Cd₃Y₆Al₂In in Immm, #71
functional: PET-OMat-S (machine-learned potential)
G_VRH: 29.84 GPa
isotropic Young's modulus in the Voigt–Reuss–Hill (VRH) scheme: 76.48 GPa
isotropic Poisson ratio (VRH): 0.282
longitudinal sound velocity vl (polycrystalline): 4.165 km/s
polycrystalline transverse sound velocity: 2.296 km/s
Debye temperature derived from elastic moduli: 259.1 K

LaMnPb in P4/nmm, #129
functional: GGA-PBEsol
remark: not the ground state
bulk modulus: 61 GPa

Rb₂SeCl₄Br₂ in I4/mmm, #139
functional: r²SCAN+D4
remark: doubtful: it includes the strain energy of another functional's geometry
formation energy from the elements: -1.32 eV per atom

Au3Pd2In in P-6m2, on the lattice of Au3Ag2In
functional: GGA-PBEsol
ρλ figure of merit for c-axis transport: 15.25 10⁻¹⁶ Ω m²